Q: What does DFT (r2SCAN) give for RuSn2 [I4/mcm]?
A: The ΔHf is -0.09 eV per atom.

Task: estimate the r2SCAN+SOC result for AgGaSSe [I212121].
Answer: ΔHf -0.59 eV per atom

Task: estimate the PET-OMAD-S (machine-learned potential) result for A15 V3Au [Pm-3n].
Answer: ΔHf -0.09 eV per atom

Q: What does hybrid DFT (HSE06) give for MgPdAu6 [I4/mmm]?
A: The ΔHf is -0.28 eV per atom.

Task: estimate the SCAN result for ordered GaP₀.₂As₀.₈ [I4̄m2] (remark: doubtful: it includes the strain energy of another functional's geometry).
Answer: ΔHf -0.39 eV per atom

Q: What does OFR2 give for Li2SnGeS4 [I-42m]?
A: The ΔHf is -0.82 eV per atom.

Q: What does DFT-LDA give for ordered Al₂CS₀.₅Se₀.₅ [I4̄]?
A: The ΔHf is -0.53 eV per atom.

Task: estimate the PET-OMAD-S+D3(BJ) (machine-learned potential) result for MgGa2SnN4 [I-42m].
Answer: ΔHf -0.58 eV per atom

Task: estimate the hybrid DFT (HSE06) result for TiCoCuAl [Pmmm] (remark: doubtful: it includes the strain energy of another functional's geometry).
Answer: ΔHf -0.19 eV per atom

Q: What does rVV10 give for RaIn₂Br₆ [R3]?
A: The ΔHf is -1.40 eV per atom.

Q: What does optB88-vdW give for HfTiAu [P4/nmm] (remark: doubtful: it includes the strain energy of another functional's geometry)?
A: The ΔHf is -0.42 eV per atom.

Q: What does DFT-LDA give for AgLaF4 [P4/mmm]?
A: The ΔHf is -3.18 eV per atom.